Simulation summary

HSE06+D3(BJ) predicts that ReMo3Se8 (space group P-6m2, #187) has an electronic DOS in a window of about ±0.4 eV centered on the Fermi energy of 0.188 states/eV per atom, a Voigt–Reuss–Hill shear modulus of 50.61 GPa, an E_Hill of 119.8 GPa, a stiffness matrix element C11 of 179.0 GPa, a stiffness matrix element C12 of 27.27 GPa and a stiffness matrix element C13 of 23.45 GPa.

PBEsol+D3(BJ) gives ordered Mg0.5Cd0.5S0.5Te0.5 (space group P3m1, #156) (+1% uniaxial strain along [0001], other dimensions held) a lowest optical phonon frequency at Γ (imaginary shown as negative) of 37.51 1/cm.